F<sub>2</sub> on the clean Ti-terminated TiN(111) surface, coverage 1.08 per nm², reacted: split into 2 × F (on Ti), 1 F-F bond opened
functional: r2SCAN+rVV10
remark: the slab's magnetism is unchecked; the slab's magnetism is probably much exaggerated
net Bader charge of the original adsorbate species: -1.65 e
ΔΦ<sub>ads</sub>: -0.10 eV
size of the Hirshfeld-partitioned spin moment on the adsorbed species: 0.06 μ_B